Task: estimate the optPBE-vdW result for a (101̄0) slab of Ni₆Cu₃Sn₂Sb (nickel copper tin antimonide) (space group P3̄m1) (7.2 Å thick layer) (remark: doubtful: it includes the strain energy of another functional's geometry).
Answer: specific surface energy 1.29 J m⁻²

Task: estimate the r2SCANh result for Pb₇SSe₅Te (space group Cm).
Answer: computed largest energy gap near the Fermi level 1.003 eV and computed E_gap (HOMO-LUMO) 1.003 eV

Q: What does rVV10 give for a two-dimensional structure of Mo₃S₂Se₃Te (space group Cm) (number of layers: 1)?
A: The cleavage energy Ecl is 0.48 J m⁻².

Task: estimate the DFT (r2SCAN) result for a (110) slab of intermetallic Y₃Au₂Zn (space group P4/mmm) (7.5 Å thick layer).
Answer: specific surface energy 1.13 J m⁻²

Q: What does hybrid DFT (HSE06) give for neutral Ge on the Ga site (site 3 of 3) in Ba₂ZnGa₄Ge₃ (barium zinc gallium germanide) (space group P4̄m2) (30 atoms per supercell)?
A: The near-Fermi-level density of states (DOS, window half-width ≈ 0.4 eV) is 0.238 states/eV per atom.

Task: estimate the DFT-PBEsol result for S substituting for Br (next to 3 Na and 3 Sn) in a sheet of NaSnBr3 (1 in 12) (remark: doubtful).
Answer: WF 5.90 eV

Q: What does DFT-PBEsol give for a (100) slab of GaAl₄P₂As₃ (space group Imm2) (5.9 Å thick layer)?
A: The specific surface energy is 0.90 J m⁻².

Task: estimate the DFT (LDA) result for I substituting for Te (next to 1 Cd, 1 Hg and 2 Mg) in Mg2CdHgTe4 (space group Amm2) (1 in 16) (remark: doubtful: it includes the strain energy of another functional's geometry).
Answer: energy of substitution 0.30 eV

Task: estimate the DFT (r2SCAN) result for a neutral B self-interstitial in T2-Ta₅B₂Si (relative to the pure elements, supercell of 32 atoms).
Answer: defect formation energy 2.11 eV

Q: What does rVV10 give for a neutral vacancy on the Sc sublattice (site 2 of 4) in YSc₄AlN₆ (yttrium scandium aluminum nitride) (space group Pm) (24 atoms per supercell) (remark: doubtful: the moment doesn't fit the electron count, so bands are partly filled on this k-mesh)?
A: The total magnetization of the cell is 0.668 μ_B and the largest on-site spin moment is 0.137 μ_B.

Q: What does r2SCAN+SOC give for Sr incorporated on the K sublattice (12-fold site) in intermetallic K₈Na₃Tl₁₃ (space group R3̄m) (1 of 8 replaced)?
A: The energy of substitution is -0.36 eV.

Q: What does hybrid DFT (HSE06) give for a (112̄0) slab of KTlCl₂ (potassium thallium chloride) (space group R3m) (8.7 Å thick layer)?
A: The specific surface energy is 0.16 J m⁻².